third intermediate in the aqueous cleavage of the Ti-N bond of Ti(OH)3-NHTi(OH)3 (a cluster model of the oxidised surface of a nitride of Ti) by HO2⁻ (keeping its O-O bond), 3 further explicit waters, etchant at 1 mol/L, a path on which the metal first binds the new group; at this point: with the bond whole and a new group other than water on the metal; B3LYP-D4/C-PCM; Ti–N distance to the leaving group 2.161 Å
product complex of the gas-phase ligand exchange Ti(N(CH3)2)2Cl2 + SiH2Cl2 → Ti(N(CH3)2)Cl3 + SiH2ClN(CH3)2, singlet spin state; ωB97X-D3(BJ); Ti–N distance (bond broken in the reaction) 2.45 Å; Ti–N Mayer BO (bond cleaved in the reaction) 0.27; Si–Cl distance (bond broken in the reaction) 3.65 Å; Si–Cl Mayer BO (bond cleaved in the reaction) 0.00; d(Ti–Cl) for the bond formed by the reaction 2.23 Å; Mayer bond order (MBO) of the Ti–Cl bond created during the reaction 1.04
the transition state of the gas-phase protolysis Ti(N(CH3)2)3Cp + CH3OH → Ti(N(CH3)2)2(CH3O)Cp + HN(CH3)2, singlet path; ωB97X-D3(BJ); breaking Ti–N bond length 2.17 Å; Mayer bond order of the breaking Ti–N bond 0.60; breaking H–O bond length 1.13 Å; Mayer bond order of the breaking H–O bond 0.61; length of the developing titanium–oxygen bond 2.34 Å; BO_Mayer(Ti–O) of the forming bond 0.43